Simulation summary

V3CrRu4 [No. 229]; DFT-LDA; electronic DOS in a window of about ±0.4 eV centered on the Fermi energy 1.396 states/eV per atom; spin polarisation in the vicinity of the Fermi level 20.94 %; maximum atom-resolved spin moment 2.124 Bohr magnetons
Ti2Rh6B [Fm-3m], Nb substituting for Ti, 1 in 8; HSE06 hybrid DFT; electronic DOS in a window of about ±0.4 eV centered on the Fermi energy 0.414 states/eV per atom